DFT results

When atomic Si adsorbed on Co/Si-terminated CoSi(100) precovered with 6.8 N per nm² (A = 1.17 nm²) is calculated with rev-vdW-DF2 (remark: the surface itself rearranges; the layer rearranges into a lower form than its reference; the layer has a lower arrangement that the search missed; may include a further rebuilding of the surface), the total net Bader charge summed over the adsorbate atoms is 0.46 e, the adsorption-induced work function change is -0.08 eV and the highest adsorbate normal-mode frequency (harmonic approximation) is 319 cm⁻¹. When a C atom (bonded to H, 2 C and Co; one of 5 alike) of intact adsorbed CoCp(CO)2 on bare α-Al2O3(0001) (coverage 0.73 per nm²) is calculated with PBEsol ΔSCF on r2SCAN+rVV10 geometries (remark: not checked against measurements), the core-level C 1s binding-energy shift (relative to C bonded to H, 2 C and Co in gaseous CoCp(CO)2) is -0.05 eV.